{"compound": "Sr₂Ca₂Bi₂S(100)", "space_group": "No. 139", "system": "12.9 Å thick layer", "method": "BEEF-vdW", "WF [eV]": 3.39}
{"compound": "TiTa₂NbC₄(100)", "space_group": "No. 119", "system": "4.4 Å thick layer", "method": "HSE06 hybrid DFT", "WF [eV]": 3.27}
{"compound": "Na₆CdGe₂", "space_group": "No. 12", "system": "neutral Na-on-Cd antisite defect (NaCd), 36 atoms per supercell, pure elements as reference", "method": "r2SCAN meta-GGA", "formation enthalpy [eV]": 0.90}
{"compound": "Nb₃S₄", "space_group": "No. 176", "system": "S-site Br (BrS) (6-fold site), Br doping level: 6.25%", "method": "r²SCAN+rVV10+SOC", "density of electronic states g(E) within roughly 0.4 eV on either side of the Fermi level [states/eV per atom]": 0.385}
{"compound": "Co3Ni", "space_group": "R-3m", "system": "(11-20) surface, 6.1 Å film", "method": "r2SCAN meta-GGA", "density of electronic states g(E) within roughly 0.2 eV on either side of the Fermi level [states/eV per atom]": 0.819, "spin polarization ratio near the Fermi energy [%]": -71.07, "largest on-site spin moment [Bohr magnetons]": 2.094}
{"compound": "ZrTiSe3Te", "space_group": "P3m1", "system": "Nb substituting for Ti, 1 in 4", "method": "TASK", "density of electronic states g(E) within roughly 0.4 eV on either side of the Fermi level [states/eV per atom]": 0.334}
{"compound": "SnPb₂CdS₄", "space_group": "No. 123", "method": "PET-MAD-S 1.6 (machine-learned potential)", "heat of formation [eV/atom]": -0.60}
{"compound": "Zn₆S₂Se₃Te", "space_group": "No. 115", "system": "neutral vacant Se site (VSe) (site 2 of 2), 24 atoms per supercell", "method": "HSE06 hybrid DFT", "average outward breathing displacement of the defect's nearest neighbours [Å]": -0.089, "maximum host-atom displacement [Å]": 0.760}